Computed values

Y4SnBi2 (No. 122) | r2SCAN+rVV10 | calculated band gap: 0.00 eV
PbMo(BO3)2 (No. 148) | DFT-HSE06 | calculated band gap: 1.47 eV
germanium(II) oxide (GeO) (No. 31) | DFT-HSE06 | calculated band gap: 1.62 eV
Rb2NpI5Cl (No. 107) | r2SCAN+U | calculated band gap: 1.46 eV
NaCoVSe3 (No. 11) | DFT-HSE06 | calculated band gap: 0.50 eV
AcGaHfO5 (No. 15) | DFT-HSE06 | calculated band gap: 5.54 eV
Sr2Pd6Ge (P-3m1) | DFT-HSE06 | calculated band gap: 0.00 eV
AuPS2 (No. 6) | DFT-HSE06 | calculated band gap: 1.44 eV
RaAc2PdO5 (No. 127) | DFT-r2SCAN | calculated band gap: 2.74 eV
δ-yttrium sesquisulfide (No. 11) | DFT-HSE06 | calculated band gap: 2.38 eV [observed: band gap 2.58 eV (monoclinic)]
Rb4Ca3Br10 (I4/mmm) | DFT-HSE06 | calculated band gap: 5.33 eV
C28H26N4NiO10 (P-1) | DFT-HSE06 | calculated band gap: 3.60 eV
Dy2ZrS5 (No. 62) | DFT-HSE06 (remark: 4f levels left out) | calculated band gap: 2.01 eV
Cs3Hg2PdF9 (P-3m1) | DFT-HSE06 | calculated band gap: 2.55 eV
Cs2UI6 (No. 225) | DFT-HSE06 | calculated band gap: 2.60 eV
NaAl(PO4)F (No. 15) | GW (G₀W₀@r2SCAN) | calculated band gap: 9.72 eV
C29H28O4 (No. 82) | DFT-HSE06 | calculated band gap: 4.82 eV
ScAuSi (No. 62) | DFT-HSE06 | calculated band gap: 0.00 eV
Sr2Pd3Ag (No. 166) | DFT-r2SCAN | calculated band gap: 0.00 eV
Cs3U2NpS9 (No. 164) | r2SCAN+rVV10 | calculated band gap: 0.49 eV
Sr2BiTaO6 (No. 99) | DFT-HSE06 | calculated band gap: 3.04 eV
Cs2SnP2Se6 (No. 14) | DFT-HSE06 | calculated band gap: 2.71 eV [observed: band gap 2.06 eV (monoclinic)]
Ca2SiTe4 (No. 62) | DFT-HSE06 | calculated band gap: 2.16 eV
Sc4Ni2RhZn (No. 166) | DFT-r2SCAN | calculated band gap: 0.00 eV
YAgSn (P63mc) | DFT-HSE06 | calculated band gap: 0.00 eV
BaAg(SO4)2 (No. 12) | DFT-HSE06 | calculated band gap: 2.23 eV
Cd2Sb2O7 (Imma) | DFT-HSE06 | calculated band gap: 2.53 eV
C17H17BrO4 (No. 2) | DFT-HSE06 | calculated band gap: 4.22 eV
ordered BaCu3Ga0.5Al0.5 (No. 166) | DFT-r2SCAN | calculated band gap: 0.00 eV
NiSnF4 (No. 2) | DFT-HSE06 | calculated band gap: 4.29 eV
PuCuPO (No. 129) | DFT-HSE06 | calculated band gap: 0.00 eV
Sc3Ni4As4 (No. 6) | DFT-r2SCAN | calculated band gap: 0.00 eV